Calculated properties

* one Ti_Si substitutional defect in the outermost atomic plane of the C49-TiSi2(021) surface with Si termination, axes a < c < b: rev-vdW-DF2 (remark: the real surface would probably be partly covered by its own adatoms; metastable, as the impurity lies lower away from the site) h_Ti above the clean-surface top atomic plane 0.28 Å, Ti off-centering distance 0.63 Å, shortest d(Ti–Si) 2.54 Å, Ti-to-nearest-Ti distance 2.68 Å, Ti Bader charge 0.70 e, maximum displacement of the host atoms 0.20 Å
* Ti in place of one Ru atom in the top plane of the Ru(10-11) surface: rev-vdW-DF2 h_Ti above the clean-surface top atomic plane 0.16 Å, Ti off-centering distance 0.22 Å, shortest d(Ti–Ru) 2.58 Å, Ti Bader charge 1.20 e, maximum displacement of the host atoms 0.04 Å